## CsFe(SO$_{4}$)$_{2}$ (space group No. 164)
r2SCAN+U results
magnetic moment: 0.00 μ_B/atom